With r²SCAN with HSE06's shift, we obtain for amorphous Sn–As–Se (7 at.% Sn, 7 at.% As and 86 at.% Se) (remark: a learned potential made the glass) a refractive index at a wavelength of 1550 nm of 2.742.
With r2SCAN meta-GGA, we obtain for amorphous HfMgOx (Hf:Mg = 90:10) (remark: a learned potential made the glass) a static k value of 19.5.
With r²SCAN+rVV10, we obtain for amorphous Ta0.36Ba0.25Si0.24Zr0.15Ox (remark: a learned potential made the glass) a mass per unit volume of 5.715 g/cm3, an E-modulus of 71.2 GPa, a cation coordination number (mean) of 5.93, a bond length averaged over all bonds of 2.231 Å and a formation energy per atom of -3.22 eV atom⁻¹.
With r2SCAN meta-GGA, we obtain for amorphous Ge42S30Se28 (remark: a learned potential made the glass) a static k value of 13.7.
With r²SCAN+rVV10, we obtain for amorphous Ta0.35La0.34Hf0.31Ox (remark: a learned potential made the glass) a mass per unit volume of 7.734 g/cm3, an E-modulus of 99.0 GPa, a cation coordination number (mean) of 6.50, a bond length averaged over all bonds of 2.215 Å and a formation energy per atom of -3.52 eV atom⁻¹.
Calculations on amorphous Zn67Ge17Ga16 oxide with r²SCAN+rVV10 (remark: a learned potential made the glass) yield a mass per unit volume of 5.305 g/cm3, an E-modulus of 91.1 GPa, a cation coordination number (mean) of 4.31, a bond length averaged over all bonds of 1.935 Å and a formation energy per atom of -1.70 eV atom⁻¹.
Calculations on amorphous Ge47Te34S19 with r²SCAN with HSE06's shift (remark: a learned potential made the glass; this method failed a lab check: Tauc gap, between like materials) yield a calculated Tauc gap energy E_T of 0.445 eV.
Calculations on amorphous silicon calcium oxynitride (Si0.81Ca0.19O1.385N0.284) with r²SCAN+rVV10 (remark: a learned potential made the glass) yield a mass per unit volume of 2.627 g/cm3, an E-modulus of 88.2 GPa, a cation coordination number (mean) of 4.39, a bond length averaged over all bonds of 1.855 Å and a formation energy per atom of -2.68 eV atom⁻¹.
With r2SCAN meta-GGA, we obtain for amorphous In–Ge–Se (12 at.% In, 16 at.% Ge and 72 at.% Se) (remark: a learned potential made the glass) a static k value of 12.1.
Calculations on amorphous zinc tin oxide (Zn0.55Sn0.45O1.45) with r2SCAN meta-GGA (remark: a learned potential made the glass) yield a static k value of 14.5.
With r²SCAN+rVV10, we obtain for amorphous Hf-Zr-O (cation ratio Hf:Zr = 66:34) (remark: a learned potential made the glass) a mass per unit volume of 8.012 g/cm3, an E-modulus of 139 GPa, a cation coordination number (mean) of 6.36, a bond length averaged over all bonds of 2.109 Å and a formation energy per atom of -3.69 eV atom⁻¹.
With r²SCAN+rVV10, we obtain for amorphous Hf0.3Zr0.3Ta0.28La0.12Ox (remark: a learned potential made the glass) a mass per unit volume of 7.335 g/cm3, an E-modulus of 111 GPa, a cation coordination number (mean) of 6.29, a bond length averaged over all bonds of 2.132 Å and a formation energy per atom of -3.50 eV atom⁻¹.
With r²SCAN+rVV10, we obtain for amorphous Al0.4Ti0.38La0.22Ox (remark: a learned potential made the glass) a mass per unit volume of 4.338 g/cm3, an E-modulus of 119 GPa, a cation coordination number (mean) of 5.57, a bond length averaged over all bonds of 2.064 Å and a formation energy per atom of -3.41 eV atom⁻¹.
With r²SCAN+rVV10, we obtain for amorphous Sn33Zn29Hf19In19 oxide (remark: a learned potential made the glass) a mass per unit volume of 7.123 g/cm3, an E-modulus of 118 GPa, a cation coordination number (mean) of 5.49, a bond length averaged over all bonds of 2.078 Å and a formation energy per atom of -2.14 eV atom⁻¹.
With r²SCAN with HSE06's shift, we obtain for amorphous Sn0.71W0.16Zn0.13Ox (remark: a learned potential made the glass) a calculated Tauc gap energy E_T of 2.97 eV and a refractive index at a wavelength of 633 nm of 2.077.
Calculations on amorphous gallium zinc indium oxide (Ga0.5Zn0.27In0.23O1.365) with r²SCAN+rVV10 (remark: a learned potential made the glass) yield a mass per unit volume of 5.767 g/cm3, an E-modulus of 105 GPa, a cation coordination number (mean) of 4.70, a bond length averaged over all bonds of 1.987 Å and a formation energy per atom of -1.84 eV atom⁻¹.
Calculations on amorphous hafnium barium oxynitride (Hf0.68Ba0.32O0.672N0.672) with r2SCAN meta-GGA (remark: a learned potential made the glass) yield a static k value of 18.2.
With r2SCAN meta-GGA, we obtain for amorphous boron calcium oxynitride (B0.63Ca0.37O0.892N0.282) (remark: a learned potential made the glass) a static k value of 8.57.
Calculations on amorphous silicon scandium oxynitride (Si0.86Sc0.14O1.602N0.218) with a learned potential yield a density (d) of 2.484 g/cm3, a number density (ρ_N) of 71.35 atoms/nm³ and a mean coordination number (CN) of cations of 4.158.
Calculations on amorphous Ge21Si9Te47.6Se22.4 with a learned potential yield a density (d) of 4.656 g/cm3, a number density (ρ_N) of 29.14 atoms/nm³ and a mean coordination number ⟨r⟩ of 2.646.
With r²SCAN with HSE06's shift, we obtain for non-crystalline Sn0.72In0.23Ga0.05Ox (remark: a learned potential made the glass) a refractive index at a wavelength of 633 nm of 2.090.
Calculations on amorphous In0.72Si0.22Ge0.06Ox with r²SCAN with HSE06's shift (remark: a learned potential made the glass) yield a refractive index at a wavelength of 633 nm of 1.939.
Calculations on amorphous LaAlOx (La:Al = 58:42) with r²SCAN with HSE06's shift (remark: a learned potential made the glass) yield a calculated Tauc gap energy E_T of 5.38 eV and a refractive index at a wavelength of 633 nm of 1.914.
With r²SCAN with HSE06's shift, we obtain for amorphous Si0.58Ca0.16Ti0.15B0.11Ox (remark: a learned potential made the glass) a calculated Tauc gap energy E_T of 4.67 eV and a refractive index at a wavelength of 633 nm of 1.609.
With r²SCAN+rVV10, we obtain for amorphous In0.53Ge0.22Zn0.13Al0.12Ox (remark: a learned potential made the glass) a mass per unit volume of 5.732 g/cm3, an E-modulus of 99.8 GPa, a cation coordination number (mean) of 5.07, a bond length averaged over all bonds of 2.029 Å and a formation energy per atom of -1.91 eV atom⁻¹.
Calculations on amorphous Zr0.55La0.28Hf0.17Ox with r²SCAN with HSE06's shift (remark: a learned potential made the glass) yield a calculated Tauc gap energy E_T of 5.20 eV and a refractive index at a wavelength of 633 nm of 2.126.
Calculations on amorphous As–Se (12 at.% As and 88 at.% Se) with r²SCAN with HSE06's shift (remark: a learned potential made the glass) yield a refractive index at a wavelength of 1550 nm of 2.715.
With r2SCAN meta-GGA, we obtain for non-crystalline aluminum silicon hafnium oxynitride (Si/(Al+Si+Hf) = 0.35, Hf/(Al+Si+Hf) = 0.23, N/(N+O) = 0.23) (remark: a learned potential made the glass) a static k value of 9.51.
Calculations on amorphous Sb–Te–Se–S (19 at.% Sb, 28 at.% Te, 22 at.% Se and 31 at.% S) with r2SCAN meta-GGA (remark: a learned potential made the glass) yield a static k value of 22.8.
Calculations on amorphous SiBZnOx (Si:B:Zn = 86:7:7) with r2SCAN meta-GGA (remark: a learned potential made the glass) yield a static k value of 4.39.
With r²SCAN+rVV10, we obtain for amorphous tin indium oxide (Sn0.59In0.41O1.795) (remark: a learned potential made the glass) a mass per unit volume of 6.654 g/cm3, an E-modulus of 120 GPa, a cation coordination number (mean) of 5.82, a bond length averaged over all bonds of 2.106 Å and a formation energy per atom of -1.77 eV atom⁻¹.
Calculations on amorphous Ge–As–Se–S (27 at.% Ge, 26 at.% As, 35 at.% Se and 12 at.% S) with r²SCAN with HSE06's shift (remark: a learned potential made the glass; this method failed a lab check: Tauc gap, between like materials) yield a calculated Tauc gap energy E_T of 1.34 eV.